DD-RSH-CAM gives interstitial Li in rhombohedral YOF (R-3m) a r_min(Li–O), charge state q = +1 of 2.17 Å.